## BaNiGa (No. 187)
DFT-PBEsol results
ab-plane ρ × λ: 12.83 10⁻¹⁶ Ω m²
ρλ along the c-axis: 15.78 10⁻¹⁶ Ω m²

## WIr<sub>2</sub>Cu (No. 139)
DFT-r2SCAN results
ab-plane ρ × λ: 13.72 10⁻¹⁶ Ω m²
ρλ along the c-axis: 7.097 10⁻¹⁶ Ω m²

## RuPt<sub>2</sub>Zn (No. 119)
DFT-r2SCAN results
ab-plane ρ × λ: 15.54 10⁻¹⁶ Ω m²
ρλ along the c-axis: 19.85 10⁻¹⁶ Ω m²

## Zr<sub>2</sub>AuZn (No. 99)
DFT-r2SCAN results
ab-plane ρ × λ: 15.32 10⁻¹⁶ Ω m²
ρλ along the c-axis: 50.11 10⁻¹⁶ Ω m²

## HfAuAl (No. 187)
GAM results
ab-plane ρ × λ: 17.12 10⁻¹⁶ Ω m²
ρλ along the c-axis: 9.891 10⁻¹⁶ Ω m²

## LaAgZnAl2 (I-4m2)
DFT-PBEsol results
ab-plane ρ × λ: 15.13 10⁻¹⁶ Ω m²
ρλ along the c-axis: 11.52 10⁻¹⁶ Ω m²
Poisson's ratio (Hill): 0.294
isotropic aggregate V<sub>P</sub>: 4.726 km/s
polycrystalline transverse sound velocity: 2.555 km/s
Debye temperature from elastic constants: 311.3 K

## NiCoGe<sub>2</sub>Si<sub>2</sub> (No. 160)
DFT-PBEsol results
ab-plane ρ × λ: 15.74 10⁻¹⁶ Ω m²
ρλ along the c-axis: 15.70 10⁻¹⁶ Ω m²
Poisson's ratio (Hill): 0.322
isotropic aggregate V<sub>P</sub>: 6.013 km/s
polycrystalline transverse sound velocity: 3.084 km/s
Debye temperature from elastic constants: 429.5 K

## NbNi (No. 123)
DFT-r2SCAN results
ab-plane ρ × λ: 5.946 10⁻¹⁶ Ω m²
ρλ along the c-axis: 6.511 10⁻¹⁶ Ω m²

## Hf<sub>4</sub>PdCu (No. 123)
DFT-PBEsol results
ab-plane ρ × λ: 14.73 10⁻¹⁶ Ω m²
ρλ along the c-axis: 35.26 10⁻¹⁶ Ω m²
Poisson's ratio (Hill): 0.326
isotropic aggregate V<sub>P</sub>: 3.995 km/s
polycrystalline transverse sound velocity: 2.029 km/s
Debye temperature from elastic constants: 256.2 K

## CaRuNiSi<sub>2</sub> (No. 119)
DFT-PBEsol results
ab-plane ρ × λ: 16.59 10⁻¹⁶ Ω m²
ρλ along the c-axis: 12.98 10⁻¹⁶ Ω m²
Poisson's ratio (Hill): 0.242
isotropic aggregate V<sub>P</sub>: 6.554 km/s
polycrystalline transverse sound velocity: 3.825 km/s
Debye temperature from elastic constants: 505.1 K

## SrNiCuAl (No. 160)
DFT-PBEsol results
ab-plane ρ × λ: 8.812 10⁻¹⁶ Ω m²
Poisson's ratio (Hill): 0.295
isotropic aggregate V<sub>P</sub>: 4.590 km/s
polycrystalline transverse sound velocity: 2.476 km/s
Debye temperature from elastic constants: 303.9 K

## TiRhCu (I4mm)
DFT-r2SCAN results
ab-plane ρ × λ: 20.66 10⁻¹⁶ Ω m²
ρλ along the c-axis: 28.81 10⁻¹⁶ Ω m²

## Ni<sub>3</sub>Sn (No. 139)
DFT-PBEsol results
ab-plane ρ × λ: 12.69 10⁻¹⁶ Ω m²
ρλ along the c-axis: 6.043 10⁻¹⁶ Ω m²
relative energy E<sub>rel</sub> (reference: Pm-3m structure): 24.49 meV atom⁻¹

## ZrIr<sub>2</sub>Pd (No. 123), on the lattice of ZrIr2Ni
DFT-PBEsol results
ab-plane ρ × λ: 8.102 10⁻¹⁶ Ω m²
ρλ along the c-axis: 10.87 10⁻¹⁶ Ω m²

## LaHf3 (P-6m2)
DFT-r2SCAN results
ab-plane ρ × λ: 14.47 10⁻¹⁶ Ω m²
ρλ along the c-axis: 23.28 10⁻¹⁶ Ω m²

## MoSi<sub>2</sub>C<sub>3</sub> (No. 156)
DFT-PBEsol results
ab-plane ρ × λ: 20.58 10⁻¹⁶ Ω m²
ρλ along the c-axis: 99.68 10⁻¹⁶ Ω m²
Poisson's ratio (Hill): 0.265
isotropic aggregate V<sub>P</sub>: 9.129 km/s
polycrystalline transverse sound velocity: 5.163 km/s
Debye temperature from elastic constants: 766.6 K

## PdCu<sub>3</sub> (No. 139)
DFT-PBEsol results
ab-plane ρ × λ: 9.125 10⁻¹⁶ Ω m²
ρλ along the c-axis: 7.802 10⁻¹⁶ Ω m²

## Ru2AlP (P4/mmm)
DFT-r2SCAN results
ab-plane ρ × λ: 13.17 10⁻¹⁶ Ω m²
ρλ along the c-axis: 24.18 10⁻¹⁶ Ω m²

## ScZrN (No. 187)
DFT-PBEsol results
ab-plane ρ × λ: 25.64 10⁻¹⁶ Ω m²
ρλ along the c-axis: 72.96 10⁻¹⁶ Ω m²
Poisson's ratio (Hill): 0.271
isotropic aggregate V<sub>P</sub>: 6.365 km/s
polycrystalline transverse sound velocity: 3.567 km/s
Debye temperature from elastic constants: 474.6 K

## Au (Fm-3m), +3% uniaxial strain along [001]
r2SCAN+SOC results
ab-plane ρ × λ: 8.563 10⁻¹⁶ Ω m²
ρλ along the c-axis: 8.416 10⁻¹⁶ Ω m²
uniaxial stress σ (positive in tension): 1.286 GPa

## SrCa<sub>2</sub>Al (No. 99)
DFT-PBEsol results
ab-plane ρ × λ: 20.20 10⁻¹⁶ Ω m²
ρλ along the c-axis: 17.56 10⁻¹⁶ Ω m²

## YScCuAg (No. 99), on the lattice of YScAuAg
DFT-r2SCAN results
ab-plane ρ × λ: 12.02 10⁻¹⁶ Ω m²
ρλ along the c-axis: 17.70 10⁻¹⁶ Ω m²

## BaMgAu2Ga (I-4m2)
DFT-PBEsol results
ab-plane ρ × λ: 12.22 10⁻¹⁶ Ω m²
ρλ along the c-axis: 24.92 10⁻¹⁶ Ω m²
Poisson's ratio (Hill): 0.367
isotropic aggregate V<sub>P</sub>: 3.095 km/s
polycrystalline transverse sound velocity: 1.420 km/s
Debye temperature from elastic constants: 166.8 K

## VTaC<sub>2</sub> (No. 166)
DFT-PBEsol results
ab-plane ρ × λ: 8.460 10⁻¹⁶ Ω m²
ρλ along the c-axis: 11.19 10⁻¹⁶ Ω m²